Co3Al2Si3O12 in Ia-3d
functional: r2SCAN+U
mean Bader atomic volume of cobalt: 9.3 Å^3
mean Bader atomic volume of aluminum: 3.1 Å^3
mean Bader atomic volume of silicon: 2.8 Å^3
mean Bader atomic volume of oxygen: 12.1 Å^3

HfZrO in P21/c
functional: DFT-r2SCAN
mean Bader atomic volume of hafnium: 18.7 Å^3
mean Bader atomic volume of zirconium: 17.7 Å^3
mean Bader atomic volume of oxygen: 10.3 Å^3

Hf6N8Sc in Fm-3m
functional: DFT-r2SCAN
mean Bader atomic volume of scandium: 7.9 Å^3
mean Bader atomic volume of hafnium: 10.9 Å^3
mean Bader atomic volume of nitrogen: 13.4 Å^3

F9Li2Rb3Ti in P-3m1
functional: DFT-r2SCAN
mean Bader atomic volume of rubidium: 23.4 Å^3
mean Bader atomic volume of lithium: 3.4 Å^3
mean Bader atomic volume of titanium: 6.4 Å^3
mean Bader atomic volume of fluorine: 15.5 Å^3